DFT results

TiLuSbO6 [P312, no. 149]
functional: r²SCAN+D3(BJ)
E_f: -2.85 eV/atom

Pd2BaP4 [I4/mmm, no. 139]
functional: rSCAN
remark: doubtful: it includes the strain energy of another functional's geometry
E_f: -0.75 eV/atom

CdSnAsSb [I212121]
functional: LDA
E_f: -0.02 eV/atom

Au2SrBaP2 [P-3m1, no. 164]
functional: vdW-DF2
E_f: -0.98 eV/atom

W3Si4 [I4/mmm]
functional: HSE06
E_f: -0.31 eV/atom

Ti4C2SbP [P-6m2, no. 187]
functional: AM05
remark: doubtful: it includes the strain energy of another functional's geometry
E_f: -0.93 eV/atom

In3Cu2 [P-3m1, no. 164]
functional: HSE06
E_f: -0.01 eV/atom

RbCs2Cl3 [P-3m1, no. 164]
functional: LDA
E_f: -2.34 eV/atom

BiSbSTe2 [Cm, no. 8]
functional: PET-OMAD-S+D3(BJ) (machine-learned potential)
E_f: -0.24 eV/atom

AuRbCsF6 [Cm, no. 8]
functional: HSE06
E_f: -1.82 eV/atom

GaZn2Pd4Mg [P4/mmm, no. 123]
functional: BLYP
E_f: -0.60 eV/atom

ZnMg4S5 [R3m, no. 160]
functional: TM
remark: doubtful: it includes the strain energy of another functional's geometry
E_f: -1.33 eV/atom

GaCuRh2 [Fm-3m, no. 225]
functional: r²SCAN+SOC
E_f: -0.40 eV/atom

InScY4Sb6 [Cm]
functional: r²SCAN+SOC
E_f: -0.89 eV/atom

Ta2WCN2 [Cm]
functional: PBEsol
E_f: -0.90 eV/atom

BaAuAs2 [Cmcm]
functional: HSE06
E_f: -0.71 eV/atom

AgPt4MgSb [P4/mmm, no. 123]
functional: PBEsol
E_f: -0.39 eV/atom

Ru3LaSr2O9 [P-3m1, no. 164]
functional: vdW-DF-C09
remark: doubtful: it includes the strain energy of another functional's geometry
E_f: -2.28 eV/atom

Ni3MgS4 [P-43m, no. 215]
functional: optB88-vdW
E_f: -0.49 eV/atom

AuRb2Cl [R3m, no. 160]
functional: HSE06
E_f: -1.09 eV/atom

Ge2P3N [P2_1, no. 4]
functional: LDA
E_f: 0.07 eV/atom

ZnV3 [P4/mmm, no. 123]
functional: AM05
E_f: -0.01 eV/atom

Hf3ZrN [Pm-3m]
functional: LDA
E_f: -0.91 eV/atom

Au3Si [I4/mcm, no. 140]
functional: LDA
remark: doubtful: it includes the strain energy of another functional's geometry
E_f: 0.09 eV/atom